{"formula": "TaWCo9Cu", "sg": "R3m, rhombohedral", "case": "Nb_Ta, on 1 of 4 sublattice sites", "xc": "GGA-PBEsol", "electronic density of states near the Fermi level (within about 0.4 eV) [states/eV per atom]": 1.076, "spin polarisation near the Fermi level [%]": -44.13, "net spin magnetic moment per cell [μB]": 32.86, "highest spin moment of any atom [μB]": 1.297}
{"formula": "YRh2B2C", "sg": "I4/mmm, tetragonal", "case": "(1 0 0) surface plane, 5.6 Å thick layer", "xc": "rev-vdW-DF2", "E_vac − EF [eV]": 4.47}
{"formula": "RbVOI4", "sg": "C2/m, monoclinic", "xc": "DFT-LDA", "computed energy band gap [eV]": 0.00}
{"formula": "Zr3MoN6", "sg": "Cmc2_1, orthorhombic", "xc": "PET-OMat-S (machine-learned potential)", "ΔHf [eV atom⁻¹]": -1.25}
{"formula": "La2ScPd4Si3", "sg": "C222, orthorhombic", "case": "As_Si (5-fold site), on 1 of 9 sublattice sites", "xc": "SCAN+rVV10", "electronic density of states near the Fermi level (within about 0.4 eV) [states/eV per atom]": 0.586}
{"formula": "In2AlAs2Sb", "sg": "I-4m2, tetragonal", "case": "S_As, on 1 of 10 sublattice sites", "xc": "r2SCAN+SOC", "remark": "doubtful", "substitution energy [eV]": 0.04}
{"formula": "ZnVO3", "sg": "P-1, triclinic", "case": "(0 0 1) surface plane, 15.0 Å thick layer", "xc": "HSE", "net spin moment [μB per atom]": 0.20}
{"formula": "2H-WTe2", "sg": "P63/mmc", "case": "Ca substituting for W, 1 in 8", "xc": "rVV10", "substitution energy [eV]": -0.35}
{"formula": "Sr2YSbO6", "sg": "R-3, rhombohedral", "xc": "HISS", "computed energy band gap [eV]": 6.82}
{"formula": "MnFe", "sg": "P-3m1, trigonal", "case": "(10-10) surface plane, 4.2 Å thick layer", "xc": "PBEsol+DMFT", "largest lasting magnetic moment of any d shell in the paramagnetic regime [μB]": 1.744, "max. instantaneous d moment [μB]": 2.645, "ratio of the quasiparticle effective mass to the band mass": 2.686}
{"formula": "CdZn2Te3", "sg": "Imm2, orthorhombic", "xc": "bond-order (force field)", "lowest optical-branch frequency at the BZ center (negative for an imaginary mode) [cm-1]": 72.97}
{"formula": "VSn3SSe7", "sg": "Pm, monoclinic", "case": "atomically thin sheet, 1L", "xc": "r2SCAN+D3(BJ)", "net spin moment [μB per atom]": 0.08}